DFT results

Task: estimate the r2SCAN result for Ag5 Ca1 Mg4 (P4/mmm).
Answer: unscreened plasma energy of free electrons 7.09 eV, least unscreened plasma energy over polarisations 6.48 eV, lowest plasmon 8.30 eV, plasmonic quality −ε1/ε2 at 633 nm 1.3, sunlight absorbed by an opaque piece 17 % and daylight through a 10 nm film 31 %

Task: estimate the r2SCAN result for Pt5 Rh5 W2 (C2/m).
Answer: formation energy -0.24 eV per atom

Task: estimate the r2SCAN result for alpha-Ti$_2$Be$_{17}$.
Answer: bulk modulus 131 GPa

Q: What does r2SCAN give for B4 Ta1 Y1 (P6/mmm)?
A: The elastic constant (C11) is 556 GPa, the elastic constant (C12) is 41.8 GPa, the elastic constant (C13) is 120 GPa, the elastic constant (C33) is 421 GPa and the elastic constant (C44) is 237 GPa.

Q: What does r²SCAN+rVV10 give for Ga3HfCl7 (Cm)?
A: The electron mass (along b) is 1.1 m_e, the electron mass (at 9° from a) is 4.3 m_e and the electron mass (at 9° from the normal to the ab plane) is 6.0 m_e.

Task: estimate the r2SCAN result for Fe2RuGa (P4/mmm).
Answer: unscreened plasma energy of free electrons 4.69 eV, least unscreened plasma energy over polarisations 4.07 eV, lowest plasmon 18.42 eV, plasmonic quality −ε1/ε2 at 633 nm 0.15, sunlight absorbed by an opaque piece 38 % and daylight through a 10 nm film 20 %

Q: What does r²SCAN+rVV10 shifted to the HSE06 gap give for Sb2Te2O7 (C2/m)?
A: The onset of direct absorption at 1 per μm is 3.54 eV, the theoretical onset above band gap is 0.06 eV, the onset of direct absorption at 10 per μm is 4.39 eV, the direct absorption at 589 nm is 0.00 per μm and the efficiency of an ideal solar cell 0.5 μm thick by direct absorption is 1.1 %.

Q: What does r²SCAN+rVV10 give for Au1 Cu1 Te2 (C2/m)?
A: The mean Bader charge (Cu) is 0.21 e, the mean Bader charge (Au) is -0.21 e and the mean Bader charge (Te) is 0.00 e.